Al incorporated on the Cd sublattice (next to 3 Se and 1 Te) in Cd2Zn2Se3Te [P3m1] (dopant: Al, 25%) was studied in GGA-PBEsol, where its lattice constant a equals 4.232 Å, its lattice constant c equals 13.61 Å, its mean distance from the doped site to its 4 nearest neighbours equals 2.555 Å and its change in volume per atom equals -1.054 %.